Calculated properties

We ran PBEsol on r2SCAN geometries on an O vacancy (1.9 Å into the monoclinic HfO2(010) from the electrode's outer plane; nearest its centre are Hf at 2.0 Å, Hf at 2.0 Å and W at 2.0 Å) in a stack of monoclinic HfO2(010) sandwiched between W(110) electrodes with 5.6 additional O atoms/nm² (remark: atoms' shifts narrowly missed their lab check; one small model of the interface) and found that its initial-state Hf 4f core-level shift (CLS) in binding energy due to the defect for a single atom at 2.0 Å from its centre (lower in value of 2 inequivalent sites there) is 0.13 eV, its defect-induced Hf 4f BE shift without final-state effects (one atom 2.0 Å from the defect center, higher signed value of the 2 site types there) is 0.29 eV, its defect-induced W 4f BE shift in the initial-state approximation (one atom, 2.0 Å from the defect center) is -0.42 eV, its defect-induced O 1s BE shift in the initial-state approximation (one atom, 2.2 Å from the defect center) is 0.46 eV, its defect-induced O 1s BE shift in the initial-state approximation (one atom, 2.4 Å from the defect center) is 0.25 eV and its defect-induced O 1s BE shift in the initial-state approximation (one atom, 2.5 Å from the defect center) is 0.24 eV. We ran PBEsol on HSE06 geometries on an O vacancy with added H (charge +3; 1.4 Å into the amorphous SiO2 from the interface; nearest its centre are H at 0.0 Å, O at 1.0 Å and O at 1.7 Å) in a stack of o-phase Hf0.5Zr0.5O2(100) on an amorphous SiO2 layer (remark: atoms' shifts narrowly missed their lab check; one small model of the interface; the alloy is an ordered stand-in; includes a wider rearrangement of the stack; atoms move off their sites; the passivant doesn't stay bonded at the defect) and found that its defect-induced Hf 4f BE shift in the initial-state approximation (one atom, 2.9 Å from the defect center) is 0.89 eV, its defect-induced O 1s BE shift in the initial-state approximation (one atom, 2.9 Å from the defect center) is 0.56 eV, its defect-induced O 1s BE shift in the initial-state approximation (one atom, 3.0 Å from the defect center) is 0.58 eV, its initial-state ΔBE(O 1s) due to the defect (single atom, 3rd highest ΔBE of 3 site types 3.1 Å from defect center) is 0.58 eV, its defect-induced initial-state O 1s binding-energy shift for one atom 3.1 Å from the defect center (2nd highest value among 3 site types at that distance) is 0.67 eV and its initial-state O 1s core-electron binding energy shift (ΔCEBE) induced by the defect on one atom lying 3.1 Å from its centre, the highest in value of 3 classes at that radius is 0.93 eV. We ran PBEsol on r2SCAN geometries on F on O's site (2.1 Å into the amorphous HfO2 from the electrode's outer plane; nearest its centre are F at 0.0 Å, Hf at 2.0 Å and Hf at 2.2 Å) in a stack of metal-insulator-metal stack of amorphous HfO2 and amorphous SiO2 with TiN(001) electrodes (oxygen excess of 1.7 nm⁻²) (remark: atoms' shifts narrowly missed their lab check; one small model of the interface; the stack has a lower, rebuilt form) and found that its defect-induced Hf 4f BE shift in the initial-state approximation (one atom, 2.0 Å from the defect center) is 0.50 eV, its defect-induced Hf 4f BE shift in the initial-state approximation (one atom, 2.2 Å from the defect center) is 0.17 eV, its defect-induced Ti 2p BE shift in the initial-state approximation (one atom, 2.3 Å from the defect center) is -0.25 eV, its initial-state O 1s core-level shift (CLS) in binding energy due to the defect for a single atom at 2.7 Å from its centre (lower in value of 2 inequivalent sites there) is 0.08 eV, its defect-induced O 1s BE shift without final-state effects (one atom 2.7 Å from the defect center, higher signed value of the 2 site types there) is 0.23 eV and its defect-induced initial-state O 1s binding-energy shift averaged over 2 atoms 2.8 Å from the defect center is 0.14 eV. When an O vacancy (charge 0; 1.1 Å into the amorphous HfO2 from the interface; nearest its centre are Hf at 1.9 Å, Hf at 2.1 Å and Hf at 2.2 Å) in a stack of bilayer of a-HfO2 on top of a-InGa3Zn2O8 is calculated with PBEsol on HSE06 geometries (remark: atoms' shifts narrowly missed their lab check; one small model of the interface), the defect-induced Hf 4f BE shift in the initial-state approximation (one atom, 1.9 Å from the defect center) is 0.26 eV, the defect-induced Hf 4f BE shift in the initial-state approximation (one atom, 2.1 Å from the defect center) is -0.03 eV, the defect-induced Hf 4f BE shift in the initial-state approximation (one atom, 2.2 Å from the defect center) is 0.16 eV, the defect-induced O 1s BE shift in the initial-state approximation (one atom, 2.4 Å from the defect center) is 0.41 eV, the defect-induced O 1s BE shift in the initial-state approximation (one atom, 2.5 Å from the defect center) is 0.37 eV and the defect-induced initial-state O 1s binding-energy shift averaged over 2 atoms 2.8 Å from the defect center is 0.26 eV. We ran PBEsol on HSE06 geometries on an O vacancy with 2 Al in place of 2 Hf beside it (charge -2; 1.3 Å into the monoclinic HfO2 from the interface; nearest its centre are Al at 1.2 Å, Al at 1.6 Å and O at 2.4 Å) in a stack of monoclinic HfO2(001) slab supported on non-crystalline SiO2 (remark: atoms' shifts narrowly missed their lab check; one small model of the interface; includes a wider rearrangement of the stack) and found that its defect-induced Hf 4f BE shift in the initial-state approximation (one atom, 3.4 Å from the defect center) is -0.50 eV, its defect-induced O 1s BE shift in the initial-state approximation (one atom, 3.6 Å from the defect center) is -0.22 eV, its defect-induced O 1s BE shift in the initial-state approximation (one atom, 3.7 Å from the defect center) is -0.56 eV, its defect-induced Si 2p BE shift in the initial-state approximation (one atom, 3.8 Å from the defect center) is -0.87 eV, its defect-induced Si 2p BE shift in the initial-state approximation (one atom, 3.9 Å from the defect center) is -0.62 eV and its defect-induced O 1s BE shift in the initial-state approximation (one atom, 4.4 Å from the defect center) is -0.75 eV.